Simulation summary

r2SCAN meta-GGA run on TiPdZn2 (F-43m), neutral vacant titanium site (VTi), 32-atom cell, chemical potentials of the pure elements finished: E_form = 0.93 eV
HSE06 hybrid DFT run on Zr2Ta3Ir (P6_3/mmc), neutral vacant tantalum site (VTa), calculated in a cell of 36 atoms finished: density of states N(E) averaged over approximately EF ± 0.4 eV = 0.559 states/eV per atom
DFT (PBEsol) run on La2Ru3CoGa4 (P-4m2), neutral Ru vacancy (site 1 of 3), 30-atom cell finished: density of states N(E) averaged over approximately EF ± 0.4 eV = 0.760 states/eV per atom
r2SCAN meta-GGA run on Mg5Sc3 (I4/mmm) finished: ΔHf = -0.05 eV per atom
r2SCAN meta-GGA run on La2PdCuGe2 (P-6m2), neutral vacant germanium site (VGe) (next to 3 Pd), calculated in a cell of 24 atoms (remark: doubtful: the cell's symmetry or starting geometry may have kept it from a lower structure) finished: density of states N(E) averaged over approximately EF ± 0.4 eV = 0.457 states/eV per atom
PET-OMat-S (machine-learned potential) run on magnesium acetylide (C2/m) finished: V/N = 12.3 A^3/atom
DFT (PBEsol) run on delafossite YCuO2 (R-3m), Ga substituting for Cu, 1 in 13 finished: substitution energy = -0.12 eV
vdW-DF-cx run on Ir3WO8 (Immm) finished: calculated band gap = 0.00 eV
BEEF-vdW run on Y4Zr3O12 (P-1), tantalum incorporated on the zirconium sublattice (TaZr) (site 2 of 2), on 1 of 6 sublattice sites (remark: doubtful: it includes the strain energy of another functional's geometry) finished: substitution energy = 3.23 eV
r2SCAN meta-GGA run on ZrTaNi4Si4 (Cmmm) finished: Zr–neighbour distance averaged over the 16 closest atoms = 2.945 angstrom
N12 run on CuAlSTe (Cc), (010) surface, 4.0 Å film finished: ionisation energy = 5.21 eV
optB88-vdW run on CaMg3 (P6_3/mmc), (10-10) facet, 11.7 Å thick layer finished: WF = 3.04 eV
HISS run on ordered In0.2Ga0.8P (R3m) finished: calculated direct band gap = 2.361 eV
DFT (PBEsol) run on orthorhombic La2CoO4 (Cmce), sulfur incorporated on the oxygen sublattice (SO) (6-fold site), on 1 of 16 sublattice sites finished: max. atomic spin moment ms = 1.483 μB
rev-vdW-DF2 run on RhPd2Cu5 (I4/mmm), neutral rhodium-on-palladium antisite defect (RhPd), 32-atom cell, chemical potentials of the pure elements (remark: doubtful: it includes the strain energy of another functional's geometry) finished: E_form = 0.58 eV
HSE06 hybrid DFT run on MgLa2Ni4Ge3 (P-4m2), neutral interstitial germanium (Ge_{i}), calculated in a cell of 30 atoms (remark: doubtful: a label or description may not fit the structure that was computed) finished: density of states N(E) averaged over approximately EF ± 0.4 eV = 0.429 states/eV per atom
MS0 run on Ra2CaWO6 (Fm-3m), (110) facet, 12.0 Å thick layer (remark: doubtful: it includes the strain energy of another functional's geometry) finished: surface formation energy = 1.02 J m-2
r2SCAN meta-GGA run on RhGa4Al (I4/mcm), silicon incorporated on the aluminum sublattice (SiAl), on 1 of 4 sublattice sites finished: substitution energy = 0.50 eV
v2-sregTM run on CuZn2Al (I4/mmm), (100) facet, 7.5 Å thick layer finished: WF = 4.49 eV
HISS run on AuSb2S2 (P21/m), sheet, 2 layers (remark: doubtful) finished: WF = 5.50 eV
r2SCAN+D3(BJ) run on Ta2VO6 (P42/mnm), Ti substituting for Ta, 1 in 8 (remark: not the ground state) finished: net μ_spin per cell = 11 μB, max. atomic spin moment ms = 2.049 μB
DFT (PBEsol) run on Hf2PSe (R3m), (11-20) facet, 3.6 Å thick layer (remark: doubtful) finished: density of states N(E) averaged over approximately EF ± 0.2 eV = 0.494 states/eV per atom
r2SCAN meta-GGA run on Ca4AuAg2 (R-3m), neutral interstitial carbon atom (C_{i}), calculated in a cell of 28 atoms finished: density of states N(E) averaged over approximately EF ± 0.4 eV = 0.596 states/eV per atom
HSE06 hybrid DFT run on TiMnO4 (P2/c), (001) facet, 4.9 Å thick layer (remark: not the ground state) finished: E_vac − E_CBM = 5.63 eV